| formula | system | method | remark | result |
|---|---|---|---|---|
| tetragonal rutile tin dioxide | hydrogen in an interstitial position, charge +1, Cs symmetry, local vibrational mode: the 3rd highest of 3, a bend or wag of H across its bond to O | DFT-r2SCAN | - | harmonic wavenumber shift Δν for ¹⁸O-for-¹⁶O substitution at one oxygen atom 0.99 Å from the defect's hydrogen -4.4 cm-1 |
| the aqueous cleavage of the Si-O bond of Si(CH3)2(OH)-OH (a cluster model of a low-k organosilicate) by HF | 3 further explicit waters, etchant at 1 mol/L, associative path | LC-ωPBE-D3(BJ)/SMD//B3LYP-D4 | this method missed its lab check | ΔG‡ at 25 °C (maximum rise in G from the reactants or any prior minimum) 89.1 kJ/mol; log10 of the Eyring rate constant per bond (s⁻¹) at 25 °C and 1 M etchant -2.8 |
| B1-phase AlN with Cr occupying 8.33% of cation sites | stress-free, one quasi-random Al44Cr4N48 cell | DFT (LDA) | not checked against measurements; an electronic state is unsure | a 4.019 Å |
| reaction SiCl* → Cl* + Si* on Si/Ti-terminated Ti5Si3(0001) | - | optB88-vdW//rev-vdW-DF2 | the same calculation in rev-vdW-DF2 missed its lab check; the program warned about an electronic state; the barrier may be too low, as DFT didn't follow the whole path | E_TS − E_IS, with the adsorbed reactant as initial state 0.03 eV |